DFT results

r2SCAN meta-GGA gives the sodium lithium molybdenum fluoride NaLi2MoF6 (space group R-3) (under uniaxial strain of -1.5% in the [0001] direction) a magnetic moment per atom of 0.30 μB per atom.

PET-OMat-S (machine-learned potential) predicts that the niobium vanadium silicide NbV2Si6 (space group C222) (remark: without LO-TO splitting) has a maximum zone-center phonon frequency (no LO-TO splitting) of 423 cm⁻¹.

LAK predicts that ordered Ga0.5Al0.5BN2 (space group Pm) has a harmonic mean of the directional hole effective masses of 0.763 m0.

MACE-MPA-0 (machine-learned potential) gives Cd2 Pb1 S1 Se2 (space group P3m1) a K_0 of 53 GPa.

MS2 predicts that the calcium cadmium zinc selenide CaCd2ZnSe4 (space group R3m) (pressure: 2 GPa) has a calculated min. direct gap of 1.208 eV.

r2SCAN meta-GGA gives intermetallic HgAl2 (space group Fm-3m) a min. optical phonon freq. at Γ (imag. as negative) of 204.7 cm⁻¹.

PET-OMAD-S (machine-learned potential) predicts that BSi2As (space group I-42d) (at 3 GPa) has a min. optical phonon freq. at Γ (imag. as negative) of 142.0 cm⁻¹.

EAM (force field) predicts that Pt7Au (space group Fm-3m) has a min. optical phonon freq. at Γ (imag. as negative) of 61.46 cm⁻¹.